* Rb2KTaO8 (I-42m), neutral Rb vacancy, 24-atom cell: AM05 total spin magnetic moment of the cell 0.999 μB, maximum local spin moment 0.098 μB